[DFT (r2SCAN)] RhCaPN (P4/nmm, No. 129): electrons per atom (filled shells, Rh 4d) = 8.4, band centre from the Fermi level (filled shells, Rh 4d) = -3.75 eV, electrons per atom (filled shells, P 3p) = 3.0, band centre from the Fermi level (filled shells, P 3p) = -5.96 eV, electrons per atom (filled shells, N 2p) = 4.5, band centre from the Fermi level (filled shells, N 2p) = -4.06 eV
[DFT (r2SCAN)] Zr2Ti (Cmcm): unscreened plasma energy of free electrons = 2.56 eV, least unscreened plasma energy over polarisations = 2.23 eV, lowest plasmon = 9.55 eV, plasmonic quality −ε1/ε2 at 633 nm = 0.05, sunlight absorbed by an opaque piece = 37 %, daylight through a 10 nm film = 16 %
[DFT (r2SCAN)] Pd8Au2Te (C2/m): interband ε2 (3 eV) = 10, interband ε2 (5 eV) = 5.6
[DFT (r2SCAN)] Ca2ScIr7P3 (Cm), 193Ir Mössbauer spectrum: mean isomer shift against Ir metal = 0.15 mm/s
[DFT (r2SCAN)] MgZn2-type Al2Ca: unscreened plasma energy of free electrons = 4.84 eV, least unscreened plasma energy over polarisations = 4.45 eV, lowest plasmon = 13.15 eV, plasmonic quality −ε1/ε2 at 633 nm = 0.20, sunlight absorbed by an opaque piece = 32 %, daylight through a 10 nm film = 25 %
[DFT (r2SCAN)] Pu2HgO2 (I4/mmm, No. 139): formation energy = -2.41 eV per atom
[hybrid DFT (HSE06)] LaFr3F6 (C2/m, No. 12): calculated band gap = 7.06 eV
[r²SCAN+U] IrCr2MnO8 (Cmmm, No. 65): plasma frequency = 1.48 eV, rms Fermi velocity = 1.82 ×10⁵ m/s, resistivity times mean free path = 44.4 ×10⁻¹⁶ Ω m², lowest plasma frequency = 0.93 eV, highest plasma frequency = 1.79 eV, resistivity times mean free path along best axis = 32.6 ×10⁻¹⁶ Ω m²
[hybrid DFT (HSE06)] C13H8AuN3S2 (C2, No. 5): calculated least direct gap = 3.12 eV, calculated band gap with spin-orbit coupling = 3.11 eV, calculated least direct gap with spin-orbit coupling = 3.14 eV
[r²SCAN+rVV10] CaMnBi2 (P4/nmm): formation energy = -0.52 eV per atom
[DFT (r2SCAN)] BiTi5 (P-62m, No. 189): magnetisation = 0.003 T, spin polarisation at Fermi level = 12 %
[r²SCAN+rVV10] TiInBa2S5 (Cmc2_1, No. 36): electron mass (along a) = 12 m_e
[DFT (r2SCAN)] Cu2RhNi5 (Immm, No. 71): mean Bader basin volume (Ni) = 10.8 Å³, mean Bader basin volume (Rh) = 14.4 Å³, mean Bader basin volume (Cu) = 10.7 Å³
[DFT (r2SCAN)] ScPdPtAu (I-4m2): shear modulus = 65.5 GPa, Young's modulus = 174 GPa, Poisson ratio = 0.33, density = 13.7 g/cm³, hydrostatic bulk modulus = 168 GPa, universal anisotropy index = 0.60
[DFT (r2SCAN)] In3Ag2RhY3 (P-62m, No. 189): field gradient Vzz (In) = -2.91 ×10²¹ V/m², field gradient's asymmetry (In) = 0.48, quadrupole coupling size (In) = 54.3 MHz, highest NQR line (In) = 8.89 MHz
[DFT (r2SCAN)] Ga8Pd3Ba3 (Immm, No. 71): formation energy = -0.58 eV per atom
[hybrid DFT (HSE06)] Cu2NbSe4 (P-42m): sizes of the largest moments within atomic spheres (Se) = 0.13 μB, sizes of the largest moments within atomic spheres (Cu) = 0.12 μB
[DFT (r2SCAN)] CaAs2P (P-1, No. 2): interband ε2 (3 eV) = 13, interband ε2 (5 eV) = 12
[hybrid DFT (HSE06)] NbCoTlSe3 (P2_1/m, No. 11): calculated band gap = 0.86 eV
[r²SCAN+rVV10] LiClO2 (P42/ncm): mean electron effective mass = 1.20 electron masses
[r²SCAN + spin-orbit coupling] PbNaKF6 (P-31c, No. 163): valence spin splitting = 0.00 meV, valence spin splitting coefficient α = 0.00 eV Å, conduction spin splitting = 0.00 meV, conduction spin splitting coefficient α = 0.00 eV Å
[r²SCAN+rVV10] FrHBrCl (Pm): energy above hull = 28 meV/atom, density = 3.81 g/cm³, formation energy with spin-orbit coupling = -1.291 eV/atom
[DFT (r2SCAN)] Y2Pt3ZnGa4 (P-4m2): plasma frequency = 5.05 eV, rms Fermi velocity = 5.87 ×10⁵ m/s, resistivity times mean free path = 12.1 ×10⁻¹⁶ Ω m², lowest plasma frequency = 2.92 eV, highest plasma frequency = 5.83 eV, resistivity times mean free path along best axis = 9.20 ×10⁻¹⁶ Ω m²
[r²SCAN + spin-orbit coupling] ZnRhCrTi (F-43m, No. 216): orbital moments (spins along a, Ti) = -0.010 μB, orbital moments (spins along a, Cr) = -0.006 μB
[DFT (r2SCAN)] ScMoO4Cl (C2/m): mean electron effective mass = 1.60 electron masses
[DFT (r2SCAN)] Mg4GeSi (R-3m): formation energy = -0.28 eV per atom
[r²SCAN+rVV10] ULa2K2S6 (C2/m, No. 12): sizes of spin moments (with spin-orbit coupling, U) = 1.77 μB
[DFT (r2SCAN)] Pt2Rh3Mo3 (Pmmm, No. 47): permittivity at 633 nm (ε1) = -9.7, permittivity at 633 nm (ε2) = 45
[DFT (r2SCAN)] LaRhC2 (P41): resistivity times mean free path along worst axis = 824 ×10⁻¹⁶ Ω m²
[DFT (r2SCAN)] ordered ZnSe0.2S0.8 (I-4m2, No. 119): electron mass (in the ab plane) = 0.19 m_e, electron mass (along c) = 0.19 m_e
[DFT (r2SCAN)] Rh6MnCr (P4/mmm, No. 123): net magnetic moment = 0.00 μB per atom
[r²SCAN+rVV10] C15H20BrNO3 (P2_1, No. 4): mean Bader basin volume (C) = 8.8 Å³, mean Bader basin volume (H) = 6.5 Å³, mean Bader basin volume (O) = 16.0 Å³, mean Bader basin volume (N) = 11.2 Å³, mean Bader basin volume (Br) = 37.2 Å³